DFT results

When the gas-phase reaction Al(CH3CH(CH2)CH3)2(CH2CHCH2) → Al(CH3CH(CH2)CH3)(CH2CHCH2)(CH3CHCH2) + CH3 is calculated with r²SCAN+rVV10//PBE0-D3(BJ) (remark: not checked against measurements), the ΔH_298K of reaction is 296.4 kJ/mol.
When one impact of a neutral 75 eV Ar atom on HfO2(-111) (monoclinic, clean surface) (incident along the normal, aimed at a point 0.1 Å from the highest Hf atom, on a line that passes 1.69 Å from O at the top and 0.10 Å from Hf 0.9 Å below the top, slab at 0 K) is calculated with r²SCAN molecular dynamics (remark: not checked against measurements; the pseudopotentials make the closest collision's repulsion too high; one trajectory, not a mean), the reflected Ar kinetic energy is 32.17 eV, the percentage of initial kinetic energy retained by the reflected argon is 42.9 %, the angle between the outgoing direction of the reflected Ar and the surface normal is 9 deg and the scattering angle θ of reflected argon (from the direction of incidence) is 171 deg.
We ran r²SCAN+rVV10 with HSE06 band edges on C_{Sb} in rhombohedral Sb2Te3 (space group R-3m) (remark: an unsure finite-size correction; a charge may not be stable; this method missed its lab check on levels) and found that its no-phonon line energy for hole trapping by the defect in charge state -1 is 0.23 eV, its relaxation energy for hole capture in charge state -1 is 0.06 eV and its emission bandwidth at 300 K for hole capture by a center of charge -1 is 0.13 eV.
We ran rev-vdW-DF2 on a vacancy of P in free-standing monolayer phosphorene and found that its preferred charge state when the Fermi level lies at the middle of the band gap is 0.00 e.